ordered Ga0.25In0.75As (P-3m1, trigonal) was studied in DFT-r2SCAN, where its atomic volume equals 22 A^3/atom.